Compound, Space group, System, Theory, Remark, Isotropic ¹⁷⁷Hf hyperfine coupling a [MHz], Axial ¹⁷⁷Hf hyperfine coupling b (A∥ = a + 2b) [MHz]
monoclinic HfO2, P21/c, "vacancy of Hf next to a vacancy of O, charge -3, spin 1/2, on the O site with 3 Hf at a mean 2.08 Å, about C1 symmetry, nucleus: Hf with 6 O at 2.03 to 2.23 Å, with the most spin", PBEsol on HSE06 geometries, "hardly checked against measurements for such a metal; the orbital term is left out, and may be large; the isotropic part lacks core polarization", 260, 15.0